| Compound | Space group | System | Theory | Remark | Result |
|---|---|---|---|---|---|
| STAS (Sr3Al3Si2TaO14) | - | neutral O vacancy (next to 1 Al and 1 Ta), supercell size: 46 atoms | HSE06@PBE | doubtful | theoretical widest gap near the Fermi level 3.276 eV |
| Ga4Al3As7 | Cm | - | r2SCAN | - | theoretical widest gap near the Fermi level 1.279 eV; theoretical gap between filled and empty levels 1.279 eV |